A sheet of Ge2SSe (+4% biaxial strain in its plane) was studied in WC, where its VBM depth below vacuum equals 5.10 eV.
A freestanding sheet of Sb2SeTe2 (under an in-plane biaxial strain of -0.5%) was studied in DFT-PBEsol, where its energy difference ΔE with respect to the unstrained lattice equals 0.412 meV atom⁻¹ and its mean normal membrane stress (tension positive) equals -0.438 N/m.
rhombohedral AlInO6Sc2 in R3 (+2% biaxial strain in (0001), no Poisson relaxation) was studied in DFT-r2SCAN, where its half-trace of the in-plane stress tensor (compression negative) equals 9.638 GPa.
trirutile magnesium tantalate (uniaxial strain ε = +1.6% along [001]) was studied in GLLB-SC (remark: doubtful: the k-points may have missed a band edge, or a crossing of bands), where its average electron effective mass equals 1.68 m_0.
trigonal silicon dicarbide in P-3m1 ((0001)-plane biaxial strain: -0.5%) was studied in optB86b-vdW, where its calculated direct gap E_g,dir equals 2.167 eV.
hexagonal germanium selenide in P63/mmc was studied in DFT (LDA), where its density of electronic states g(E) within roughly 0.2 eV on either side of the Fermi level equals 0.149 states/eV per atom.
rhombohedral GaIn3N4 in R3m was studied in CHGNet 0.3.0 (machine-learned potential), where its Voigt–Reuss–Hill shear modulus equals 27.17 GPa, its isotropic Young's modulus in the Voigt–Reuss–Hill (VRH) scheme equals 75.17 GPa, its C11 equals 146.3 GPa, its C12 equals 85.49 GPa, its C13 equals 77.54 GPa and its C33 equals 198.0 GPa.
tetragonal Ba2HfO6Re in P4/mmm was studied in DFT-PBE, where its V/N equals 14.1 Å^3/atom.
Within DFT-PBEsol, rhombohedral CaFeLa2O6 in R-3 (uniaxial strain ε = +1% along [0001]) is found to have a maximum local spin moment of 1.731 μB, an energy difference ΔE with respect to the unstrained lattice of 0.631 meV atom⁻¹ and an axial stress under uniaxial loading (tensile positive) of 1.698 GPa.
Within DFT-PBEsol, a freestanding sheet of bismuth sulfide is found to have a VBM depth below vacuum of 6.39 eV.
Within DFT-PBE, orthorhombic Hf2LaNaO6 in Amm2 is found to have a hole effective mass m_h* harmonically averaged over directions of 1.473 m_0.
monoclinic MoNP3W in Cm was studied in DFT-r2SCAN, where its density of electronic states g(E) within roughly 0.2 eV on either side of the Fermi level equals 0.166 states/eV per atom.
Within DFT (LDA), PdCu2Sn in P-6m2 is found to have a density of electronic states g(E) within roughly 0.2 eV on either side of the Fermi level of 0.445 states/eV per atom and a mean magnitude of the group velocity on the Fermi surface of 7.671 10⁵ m/s.
Within DFT-PBE, tetragonal EuS2Sr in P4/mmm is found to have a formation energy per atom of -2.16 eV atom⁻¹.
Within DFT-PBE, LiMnAs in P4/nmm is found to have a net spin moment of 0.55 μ_B/atom.
Within PBE+D3(BJ), tetragonal Br2CdHgI2 in P-4m2 ((001)-plane biaxial strain: +3%) is found to have an a of 4.445 Å, a lattice constant c of 11.22 Å, a calculated density of 5.442 g/cc, an average nearest-neighbor distance of 2.752 Å, a distance from cadmium to the closest atom in its first coordination shell of 2.818 Å and a maximum first-shell Cd–neighbour separation r_max of 2.818 Å.